GeH4 on aminated monoclinic HfO2(001) bearing 3.8 nm⁻² bridging NH2 and 3.8 nm⁻² bridging OH (molecular adsorption, coverage 0.95 nm⁻²) was studied in HSE06-D3//r2SCAN+rVV10 (remark: not checked against measurements; the surface is metastable, as it has a lower form), where its adsorption energy (negative if bound) equals -0.42 eV. Within RPBE//rev-vdW-DF2, H atom adsorbed on Mo(321) at a Br precoverage of 7.2 nm⁻² (supercell area of 1.11 nm²) (remark: the same calculation in rev-vdW-DF2 missed its lab check on clean surfaces) is found to have a formation energy (against H2(g)) of -0.61 eV and a change in adsorption energy from the clean surface (positive if weaker) of 0.08 eV. Within HISS + transition-state theory with r2SCAN prefactors, hydrogen interstitial defect in a-In-Ga-O, In/Ga = 2/1 (180-atom model no. 3) (remark: a learned potential made the glass; the activation energy is too high, to judge by measurements) is found to have a log10 of the defect's diffusivity in cm²/s (charge +1, at 100 °C) of -21.4 and a log10 of the defect's diffusivity in cm²/s (charge +1, at 200 °C) of -17.0. Si2H6 adsorbed on Si-terminated CoSi2(111) precovered with 2.7 Me-amd per nm² (1.49 nm² cell, Me-amd: N,N'-dimethylacetamidinate) was studied in RPBE//rev-vdW-DF2 (remark: the same calculation in rev-vdW-DF2 missed its lab check on clean surfaces; the layer has a lower arrangement that the search missed), where its adsorption energy (negative if bound) equals -0.15 eV. Within RPBE, a pair made of a B-for-C substitution and a vacancy on the C sublattice in B1 tantalum carbide (ground-state configuration along the migration path) (remark: a rival form or path lies close; not checked against measurements) is found to have a lowest principal value of the elastic dipole (positive if it expands the crystal) of 0.7 eV, a middle principal value of the elastic dipole (positive if it expands the crystal) of 0.9 eV and a highest principal value of the elastic dipole (positive if it expands the crystal) of 0.9 eV. Within r2SCAN on HSE06 geometries, a Ni-for-Ti substitution in anatase titanium dioxide (I4_1/amd) (charge +2, spin 1, about C2 symmetry, nucleus: O with 1 Ni at 1.84 Å and 2 Ti at 1.98 to 1.99 Å, 2.59 Å from the atom with the most spin, mean of 2 alike) (remark: a lower, rearranged state exists; in a test radical the isotropic part was over 25% off the all-electron value) is found to have an isotropic ¹⁷O hyperfine coupling a of -0.39 MHz and an axial ¹⁷O hyperfine coupling b (A∥ = a + 2b) of -3.23 MHz. SiH3(NMe2) adsorbed on graphite(0001) (molecular adsorption, coverage 0.77 nm⁻²) was studied in RPBE-D3//r2SCAN+rVV10 (remark: not checked against measurements), where its adsorption energy (negative if bound) equals -0.46 eV. An O atom (of a hydroxyl; neighbours Ga at 1.93 Å (which has 4 O), Zn at 2.09 Å (4 O); H at 0.971 Å; 0.97 Å from the defect) at interstitial H (charge +1; as a hydroxyl; nearest metals Ga at 2.5 Å, Zn at 2.6 Å, In at 3.0 Å, Zn at 3.0 Å and Zn at 3.1 Å) in amorphous In-Ga-Zn-O (In:Ga:Zn = 1:3:6) was studied in r²SCAN (remark: such values missed their lab check; a learned potential made the glass), where its quadrupole coupling C_Q of ¹⁷O equals -6.23 MHz and its field-gradient asymmetry η equals 0.59.